Simulation summary

r2SCAN+rVV10 predicts that initially bare Rh(100), after adsorbing 3.5 Br per nm² (1.15 nm² cell) (remark: from a provisional projection; its electronic state is in doubt) has a mean ICOHP of the intact back bonds to Rh before the modification (surface Rh bonded to 1 Br of the added atoms) of -1.33 eV and a mean ICOHP of the intact back bonds to Rh after the modification (surface Rh bonded to 1 Br of the added atoms) of -1.27 eV.

HSE gives a silicon–carbon defect pair (Si_Al–C_Al) in alpha-Al2O3 (R-3c, rhombohedral) (charge -1, spin 1/2, about C1 symmetry, nucleus: Si with 3 O at 1.61 to 1.63 Å and 1 C at 1.79 Å, part of the defect, 1.79 Å from the atom with the most spin) (remark: the isotropic part lacks core polarization) a principal ²⁹Si hyperfine value (smallest in size) of 1.72 MHz, a principal ²⁹Si hyperfine value (middle in size) of 9.46 MHz and a principal ²⁹Si hyperfine value (largest in size) of 11.7 MHz.

r2SCAN on HSE06 geometries predicts that a vacancy–sulfur defect pair (V_Al–S_N) in 2H-AlN (charge 0, spin 1, about Cs symmetry, nucleus: Al with 4 N at 1.88 to 1.89 Å, 1.89 Å from the atom with the most spin, mean of 2 alike) has a quadrupole coupling eQVzz/h of ²⁷Al of 4.06 MHz and a net spin on the atom (in its Voronoi cell) of 0.001 electrons.

rev-vdW-DF2//r2SCAN+rVV10 gives the reaction O-Al(NMe2)2* + H2O → O-Al(NMe2)(OH)* + HNMe2 (co-reactant's ligand exchange; following O-H* + Al(NMe2)3 → O-Al(NMe2)2* + HNMe2; the grafted Al is bonded to one O and one OH of the surface) on (101) face of α-cristobalite (SiO2) bearing 4.9 single silanols (≡Si–OH) per square nanometre (cell area 1.63 nm²) (remark: not checked against measurements) a reaction energy (from the separated reactants to the separated products, at the best site found) of -0.55 eV and a reaction energy (from the separated reactants to the adsorbed products, before desorption) of -1.67 eV.

r2SCAN with half a core hole gives an O atom (neighbours Ga at 1.81 Å (which has 4 O), Zn at 1.86 Å (4 O), Zn at 1.93 Å (4 O)) in amorphous In-Ga-Zn oxide (In:Ga:Zn = 1:1:4) (defect-free, quenched sample 6, 1 eV broadening, energy scale calibrated to ZnO's measured peak) (remark: not checked against measurements; a learned potential made the glass) a peak cross-section of the O K-edge absorption (1st of 3 peaks) of 1.12 Mb, a peak cross-section of the O K-edge absorption (2nd of 3 peaks) of 0.62 Mb and a peak cross-section of the O K-edge absorption (3rd of 3 peaks) of 0.64 Mb.

r2SCAN ΔSCF on r2SCAN+rVV10 geometries predicts that a W atom (in Cl5W; bonded to 5 Cl, and to O of the surface) of reacted WCl6 (split into Cl5W (on Hf and O) and Cl (on Hf)) on hydroxylated monoclinic HfO2(-111), with 2.3 terminal OH and 2.3 bridging OH per nm² (coverage 0.76 per nm²) (remark: not checked against measurements; other products may be lower; less sure, as electrons probably drifted into a level that the hole pulls down; less sure for a transition metal in a compound) has a core-level W 4f7/2 binding-energy shift (relative to W bonded to 6 Cl in gaseous WCl6) of -2.13 eV and a final-state (screening) part of the W 4f7/2 shift (relative to W bonded to 6 Cl in gaseous WCl6) of -1.31 eV.

BEEF-vdW on rev-vdW-DF2 geometries predicts that an ordered monolayer of the phosphonic acid C12H27O3P (R-PO(OH)2 → RPO3H* + ½ H2, R = dodecyl) on unmodified NiAl (110) surface (4.33 molecules/nm², 1 per cell) (remark: this kind of calculation missed its lab check; such changes were mostly too negative) has a change in work function on coating of -1.86 eV.

r2SCAN + harmonic transition-state theory predicts that carbon diffusing interstitially in B2 Ti1 (P6/mmm, hexagonal) (direction of maximum diffusivity, lying in (001), in 1 bar CH4 + 1 bar H2, extrapolated from the dilute limit ignoring compound formation) (remark: not checked against measurements; one hop wasn't confirmed by a DFT saddle, so a barrier may be higher; reaching this path from the most stable site may cost more) has a log10 of the permeability in atoms/(m s) (100 °C) of -71.9, a log10 of the permeability in atoms/(m s) (400 °C) of -27.8 and a log10 of the permeability in atoms/(m s) (800 °C) of -7.1.